Calculated properties

crystal; space group; system; functional; remark; result
ZrSiO4; I41/amd; La on Zr's site next to interstitial H, charge 0, atom: O with 1 Si at 1.60 Å, 1 Zr at 2.17 Å and 1 La at 2.30 Å, 2.3 Å from the defect; DFT (r2SCAN); -; "net Bader charge on O in the ground state -1.49 e; change in O Bader charge relative to the perfect crystal -0.01 e"
gaseous Sn(OH)3; -; name: trihydroxotin; binary-encounter-Bethe (BEB) theory on G0W0 levels//ωB97X-D3(BJ); not checked against measurements; "total electron ionization cross section at 10 eV 0.0491 Å²; total electron ionization cross section at 12 eV 0.234 Å²; total electron ionization cross section at 15 eV 1.28 Å²; total electron ionization cross section at 20 eV 3.32 Å²; total electron ionization cross section at 30 eV 6.30 Å²; total electron ionization cross section at 50 eV 9.00 Å²"
(010)-cut slab of θ-Al₂O₃ (C2/m) with 10 cationic layers and vacuum on both sides; -; indexed with a = 11.8 Å, b = 2.9 Å, c = 5.6 Å, coverage of 6 H₂O per 64 Å² on each surface; r²SCAN on r²SCAN+rVV10 geometries; "not checked against measurements; sensitive to the arrangement of H"; absolute difference in E_vac between the top and bottom surfaces 0.00 eV
amorphous Al₂O₃ film on amorphous InGa₃Zn₂O₈; -; "In atom (bonded to 6 O at 2.05 to 2.49 Å; 2.5 Å from the defect's centre; 1.5 Å into the amorphous InGa3Zn2O8 from the interface) at an O vacancy with added 2 H (charge +2; 0.1 Å into the amorphous Al2O3 from the interface) in a stack"; hybrid DFT (HSE06); "one small model of the interface; includes a wider rearrangement of the stack"; IAO atomic charge of indium in the electronic ground state 1.21 e
rutile tin(IV) oxide; P4₂/mnm; Ni-on-Sn substitution (Ni_{Sn}), charge -1, spin 3/2, about D2h symmetry, nucleus: Sn with 6 O at 2.03 to 2.09 Å, 3.68 Å from the atom with the most spin, mean of 4 alike; r²SCAN on HSE06 geometries; the ground state is unsure; ∫(ρ↑ − ρ↓) dV over the atom's Voronoi cell 0.002 electrons
bilayer of α-In2Se3-type In2Te3 (fourfold side down) in AbBcA AcCbA stacking; -; stacking notation starts at the bottom, capitals mark anions; rev-vdW-DF2; "not checked against measurements; rough, as the gap is nearly or fully closed; a layer's own planes slip at some shifts, so it may keep its form only by symmetry"; potential step (top vacuum minus bottom vacuum) -1356.6 mV
HfO2; Pca21; F on O's site next to F on O's site, charge -1, spin 1/2, on the O site with 3 Hf at a mean 2.10 Å and the O site with 4 Hf at a mean 2.18 Å, about C1 symmetry; PBEsol on HSE06 geometries; "this charge is never the stable one; the electron may be partly the host's own"; "total net spin on fluorine atoms 0.02 electrons; total net spin on hafnium atoms 0.69 electrons; total net spin on oxygen atoms 0.29 electrons"
pseudomorphic Al₀.₂₅Ga₀.₇₅N/GaN(0001); -; "N atom (bonded to 3 Ga at 1.87 to 2.02 Å and 1 Al at 1.91 Å; 3.2 Å from the defect's centre; 1.0 Å into the Al0.25Ga0.75N from the interface at the Ga face (0001) of GaN) at an N vacancy (charge +3; 1.0 Å into the Al0.25Ga0.75N from the interface at the Ga face (0001) of GaN) in a stack"; hybrid DFT (HSE06); "one small model of the interface; the alloy is an ordered stand-in"; IAO atomic charge of nitrogen in the electronic ground state -0.89 e
hexagonal lanthanum sesquioxide; -; Fe-on-La substitution (Fe_{La}), charge 0, spin 5/2, about C3v symmetry, nucleus: O with 1 Fe at 1.90 Å and 3 La at 2.51 to 2.59 Å, 1.9 Å from the atom with the most spin, mean of 3 alike; hybrid DFT (HSE06); -; "¹⁷O isotropic hyperfine coupling constant -9.61 MHz; anisotropic ¹⁷O hyperfine coupling constant b (A∥ = a + 2b) -1.23 MHz; nuclear quadrupole coupling constant of ¹⁷O -1.70 MHz; asymmetry of the EFG tensor 0.46; ∫(ρ↑ − ρ↓) dV over the atom's Voronoi cell 0.189 electrons; PAW-sphere s spin population of the atom 0.006 electrons"
one Nb adatom on free-standing monolayer 1T-PtSe₂ with one Pt vacancy; -; -; rev-vdW-DF2 on r²SCAN+rVV10 geometries; "not checked against measurements; may not be converged; a trap on the path costs more to leave; from below, a trap on the path costs more to leave"; "permeation barrier through the sheet from the upper side, relative to the adsorption site where the atom lands 0.31 eV; ΔE‡ for upward passage through the sheet, relative to the landing site on the lower face 3.84 eV"
gaseous SiCl(NH2)2; -; name: diamidochlorosilicon; G0W0@ωB97X-D3(BJ)//ωB97X-D3(BJ); not checked against measurements; "IE of occupied level 7, numbered from the top with degenerate levels merged 12.4 eV; IE of occupied level 8, numbered from the top with degenerate levels merged 13.6 eV; IE of occupied level 9, numbered from the top with degenerate levels merged 14.0 eV; IE of occupied level 10, numbered from the top with degenerate levels merged 14.8 eV; IE of occupied level 11, numbered from the top with degenerate levels merged 17.1 eV; IE of occupied level 12, numbered from the top with degenerate levels merged 17.4 eV"
amorphous Ga-Zn-O with Ga:Zn = 5:1; -; "O atom (bonded to 3 Ga; 3.52 Å from the defect) at interstitial H (charge +1; as a hydroxyl; nearest metals Ga at 2.3 Å, Ga at 2.4 Å, Ga at 2.5 Å, Ga at 2.6 Å and Ga at 3.4 Å)"; LAK on r²SCAN geometries; "such values missed their lab check; a learned potential made the glass; includes a lasting rearrangement of the glass"; C_Q(¹⁷O) 5.48 MHz